Task: estimate the LDA result for VAgCs<sub>2</sub>S<sub>4</sub>(010) surface (Fddd) (t<sub>film</sub> = 10.5 Å) (remark: doubtful: it includes the strain energy of another functional's geometry).
Answer: surface formation energy 0.29 J/m^2